DFT results

InGaZnO4 in the amorphous phase, O atom (bonded to 1 Ga and 2 Zn; 2.49 Å from the defect) at an O vacancy holding two H (charge +2; as one H on metal and a hydroxyl; the missing O was bonded to 2 In, 1 Ga and 1 Zn; nearest metals In at 2.0 Å, Zn at 2.1 Å, Ga at 2.3 Å, In at 2.8 Å and Zn at 3.2 Å) | DFT (r2SCAN) (remark: such values missed their lab check; a learned potential made the glass) | ¹⁷O quadrupole coupling constant (C_Q): 5.69 MHz | asymmetry ηQ of the quadrupole coupling tensor: 0.17
reaction CF3CHFCHF2(g) + e⁻ → CF3CHF⁻(g) + CHF2(g), parent molecule: 1,1,1,2,3,3-hexafluoropropane | B2GP-PLYP-D3(BJ)//ωB97X-D3(BJ) (remark: not checked against measurements) | reaction threshold energy from thermochemistry at 0 K: 2.37 eV